Calculated properties

amorphous ternary oxide containing indium and gallium in a mole ratio of 1 to 1, H atom (neighbours Ga at 1.65 Å (which has 3 O), In at 1.89 Å (4 O); nearest O at 2.80 and 2.82 Å) at an O vacancy holding one H (charge +1; as H on metal; the missing O was bonded to 1 In and 2 Ga; nearest metals Ga at 1.6 Å, In at 2.2 Å, Ga at 2.8 Å, In at 3.4 Å and Ga at 3.6 Å); HSE06 on r2SCAN geometries (remark: such values missed their lab check, which had only other elements; a learned potential made the glass; includes a lasting rearrangement of the glass); ²H quadrupolar coupling constant (C_Q) 0.093 MHz; electric field gradient asymmetry parameter 0.10
amorphous ternary oxide containing gallium and zinc in a mole ratio of 1 to 1, H atom (neighbours Ga at 1.54 Å (which has 3 O); nearest O at 2.76 and 2.77 Å) at an O vacancy holding one H (charge +1; as H on metal; the missing O was bonded to 2 Ga and 1 Zn; nearest metals Ga at 1.8 Å, Ga at 2.7 Å, Zn at 3.0 Å, Zn at 3.5 Å and Ga at 3.6 Å); r²SCAN (remark: such values missed their lab check, which had only other elements; a learned potential made the glass); ²H quadrupolar coupling constant (C_Q) 0.078 MHz; electric field gradient asymmetry parameter 0.04